Calculated properties

Crystal  Symmetry  System  Method  Average DOS within approximately ±0.2 eV of the Fermi level [states/eV per atom]
MgLa2C2  I4/mmm  -  WC  0.825
VCr2Mn3  P4/mmm, tetragonal  +3.38% [001]/[110] shear strain  SCAN  1.186